{"compound": "Q³ α-cristobalite SiO2(101) surface (4.9 SiOH nm⁻²)", "system": "band of the torsion of OH bonded to Si (mixed with the torsion of NH2 bonded to N; 3 modes per cell) at the reacting site after the step O-MoCl4* + N2H4 → O-MoCl3(NHNH2)* + HCl (earlier: MoCl5 binds at O-H and loses Cl as HCl), simulation cell of 1.6 nm²", "method": "DFT-PBEsol", "remark": "not checked against measurements; the product may have lower forms; less sure, as it couples to atoms that were held", "infrared intensity per cell for polarization perpendicular to the surface [km/mol]": 19}